DFT results

When V_{S} in ZnBe₂S₃ (Fdd2, No. 43) (16b site (0.02, 0.42, 0.62)) is calculated with r²SCAN with HSE06 band edges, the emission width at 300 K (electron capture at charge +2) is 0.53 eV.